foordite (SnNb2O6) by r2SCAN meta-GGA => lowest zone-center optical phonon frequency (negative if imaginary) 49.26 cm-1, average high-frequency dielectric constant 6.223, static refractive index n(0) averaged over directions 2.494
Nb6CN5 in Amm2 by DFT (PBEsol) => lowest zone-center optical phonon frequency (negative if imaginary) 191.6 cm-1, λep 0.169, electronic mean free path at room temperature 17.48 nm
K2CdSnBi2 in P3m1 by DFT (PBEsol) => lowest zone-center optical phonon frequency (negative if imaginary) 17.31 cm-1
AuBiO4 in I-4 by DFT (PBEsol) => lowest zone-center optical phonon frequency (negative if imaginary) 120.3 cm-1
ordered Al0.5In0.5O in I4mm, uniaxial strain ∥ [110]: -2% by r²SCAN+D4 => lowest zone-center optical phonon frequency (negative if imaginary) 206.0 cm-1, average high-frequency dielectric constant 4.499, static refractive index n(0) averaged over directions 2.121
MoCu2Ni in P4/mmm, in the MoRu2Ni lattice by MACE-MPA-0 (machine-learned potential) => lowest zone-center optical phonon frequency (negative if imaginary) -69.04 cm-1
cinnabar-type HgTe, (11-20) plane strained biaxially by -2% by PET-OMAD-S (machine-learned potential) => lowest zone-center optical phonon frequency (negative if imaginary) 18.77 cm-1
Ga2AlNAs2 in I-4m2, at 10 GPa by PET-OMat-S (machine-learned potential) => lowest zone-center optical phonon frequency (negative if imaginary) 59.13 cm-1
Hf3Te5Se in R3 by rVV10 => lowest zone-center optical phonon frequency (negative if imaginary) 53.22 cm-1
ordered Si0.5Ge0.125Sn0.375 in Amm2 by DFT-LDA => lowest zone-center optical phonon frequency (negative if imaginary) 55.85 cm-1
Sn3Ge2Si in P3m1 by DFT-LDA => lowest zone-center optical phonon frequency (negative if imaginary) 44.42 cm-1
HfTiFe4 in F-43m by DFT (PBEsol) (remark: doubtful) => lowest zone-center optical phonon frequency (negative if imaginary) 155.5 cm-1
SbGa3Se4Te2 in Cm by DFT (PBEsol) => lowest zone-center optical phonon frequency (negative if imaginary) 32.84 cm-1
MgCd3SeTe3 in Pmm2, uniaxial strain ∥ [010]: +1% by DFT (PBEsol) => lowest zone-center optical phonon frequency (negative if imaginary) 31.89 cm-1
Cs5F4I in C2/m by PET-MAD-S 1.6 (machine-learned potential) => lowest zone-center optical phonon frequency (negative if imaginary) 28.05 cm-1
MgZnSSe in R3m, at 1.5 GPa by r2SCAN meta-GGA => lowest zone-center optical phonon frequency (negative if imaginary) 40.50 cm-1, average high-frequency dielectric constant 4.919, static refractive index n(0) averaged over directions 2.218, double refraction (ne − no) -0.041